Crystal  Case  Method  Remark  Bond length O-H [Å]  Bond length O-C [Å]  Hydrogen-bond length from H to its acceptor (accepted from O) [Å]  Hydrogen-bond length from H to its acceptor (donated to O) [Å]  Height above the adsorbate-free surface's top heavy atom [Å]
amorphous SiO2 with a surface OH density of 4.1 nm⁻²  O atom (in a molecule with no bond to the surface; bonded to H and C; accepting an H bond from O, donating an H bond to O) of intact adsorbed iPrOH, coverage 0.69 per nm²  r2SCAN+rVV10  one small patch, and a learned potential made the glass; the surface is metastable, as it has a lower form  0.97  1.45  1.59  1.90  -0.7